DFT results

compound	symmetry	system	method	remark	result	measured
cubic AlLu	Pm-3m	+0.8% uniaxial strain along [001]	hybrid DFT (HSE06)	-	density of states within about 0.2 eV of the Fermi energy 0.343 states/eV per atom; mean Fermi speed 8.047 10⁵ m/s; strain energy 0.268 meV atom⁻¹; tension-positive uniaxial stress 0.517 GPa	-
tungstenite (S2W)	P63/mmc	-	DD-PBE0	-	calculated energy gap 1.55 eV	band gap 1.4 eV (indirect, bulk)
monoclinic Ag2CdGeS3Se	Cm	-	BEEF-vdW	-	volume 25.2 Å³/atom	-
orthorhombic AsGa5N4	Imm2	-	DFT (r2SCAN)	-	lowest zone-centre optic mode frequency (negative when imaginary) 83.71 1/cm	-
tetragonal Al3CuRu2	P4/mmm	-	hybrid DFT (HSE06)	-	density of states within about 0.2 eV of the Fermi energy 0.219 states/eV per atom	-
trigonal Pt3SSe5	P3m1	-	rVV10	-	formation energy per atom -0.37 eV atom⁻¹	-
monoclinic Al2As3B4PSb2	Cm	-	MVS	doubtful	CBM effective mass 0.31 m0	-
tetragonal Mo5Nb3	P-4m2	-	HISS	-	density of states within about 0.2 eV of the Fermi energy 0.423 states/eV per atom	-
trigonal Co9Ta2Ti	P-3m1	+3% biaxial strain in the (0001) plane, other dimensions held	PET-MAD-S 1.6 (machine-learned potential)	without LO-TO splitting	ω_max(Γ) 263 1/cm	-
tetragonal Cs4CuKO2S	P4/mmm	-	DFT (r2SCAN)	-	CBM effective mass 0.58 m0	-
LaNiPtGa	R3m	-	DFT (r2SCAN)	doubtful	mean Fermi speed 4.803 10⁵ m/s	-
monoclinic P4Sr3Zn2	C2/m	-	GAM	-	formation energy per atom -0.47 eV atom⁻¹	-
rhombohedral Pb3Se5Zn2	R3m	-	optB88-vdW	-	volume 29.1 Å³/atom	-
tetragonal Ag3Al5	P4mm	-	hybrid DFT (HSE06)	-	calculated energy gap 0.00 eV	-
cubic AsCsNa2	Fm-3m	-	DFT-PBEsol	doubtful	low-frequency dielectric constant 34.5	-
Al2Se3	Cc	-1% biaxial strain in the (001) plane	DFT-PBEsol	without LO-TO splitting	ω_max(Γ) 419 1/cm	-
orthorhombic ordered LuScS2Br0.5Cl1.5	Fmm2	-	rVV10	-	bulk modulus 32 GPa	-
orthorhombic CaCs2STe	Ima2	-	hybrid DFT (HSE06)	-	maximum zone-centre phonon frequency ω_max of the modelled cell 285.4 1/cm	-
trigonal CoO6PbRu	P312	-	DFT-PBEsol	without LO-TO splitting	ω_max(Γ) 663 1/cm	-
SrO4	P2/m	-	TM	-	formation energy per atom -1.06 eV atom⁻¹	-
rhombohedral Sc2Zn2Zr3	R3m	-	r2SCAN+SOC	doubtful: it includes the strain energy of another functional's geometry	formation energy per atom -0.19 eV atom⁻¹	-
orthorhombic ordered In0.2Al0.8N	Imm2	-3% biaxial strain in the (001) plane	PET-MAD-S 1.6 (machine-learned potential)	-	strain energy 18.53 meV atom⁻¹; average in-plane stress (σxx + σyy)/2 (tensile > 0) -9.074 GPa	-
V4Mo	R-3m	at 16 GPa	AM05	-	density of states within about 0.2 eV of the Fermi energy 1.218 states/eV per atom	-
orthorhombic O4PRb2Tl	Imm2	-	mTASK	doubtful	mh* (harmonic average over directions) 1.940 m0	-